Computed values

rigid-ion Morse (force field) gives Ba3ZrTi2O9 (space group Pmm2) (-2.4% uniaxial strain along [010]) (remark: doubtful) an E(ε) − E(0) of 5.708 meV per atom and a uniaxial stress σ (positive in tension) of -5.810 GPa. PET-MAD-S 1.6 (machine-learned potential) gives Mg2AgCd (space group Fm-3m) (-1% uniaxial strain along [111]) an E(ε) − E(0) of 0.788 meV per atom and a uniaxial stress σ (positive in tension) of -1.338 GPa. PBE predicts that SnPb2S3 (space group Immm) (+4.5% biaxial strain in the (001) plane) has an E(ε) − E(0) of 31.22 meV per atom and a direction-averaged in-plane stress σ$_{ip}$ (positive for tension) of 3.931 GPa. PET-OMat-S (machine-learned potential) predicts that Hf$_{3}$MoN$_{2}$ (space group Amm2) (under uniaxial strain of +3.6% in the [001] direction) has an E(ε) − E(0) of 14.54 meV per atom and a uniaxial stress σ (positive in tension) of 7.760 GPa. revTPSS predicts that InGa$_{3}$AlSb$_{5}$ (space group R3m) (biaxially strained by +1% in the (0001) plane) has an E(ε) − E(0) of 1.831 meV per atom and a direction-averaged in-plane stress σ$_{ip}$ (positive for tension) of 1.018 GPa. bond-order (force field) gives Cd2SeTe (space group P3m1) (-3% biaxial strain in the (0001) plane) an E(ε) − E(0) of 12.53 meV per atom and a direction-averaged in-plane stress σ$_{ip}$ (positive for tension) of -2.341 GPa. PBE+D3(BJ) gives CdAsTe$_{3}$ (space group C2/m) (biaxially strained by -3% in the (001) plane) (remark: doubtful) an E(ε) − E(0) of 11.28 meV per atom. PET-MAD-S 1.6 (machine-learned potential) gives an isolated sheet of GeBi$_{2}$Te$_{4}$ (uniaxial Δa/a$_{0}$ = +2%, with a the shortest lattice vector) an E(ε) − E(0) of 2.001 meV per atom and a uniaxial membrane stress (negative in compression) of 1.353 N/m.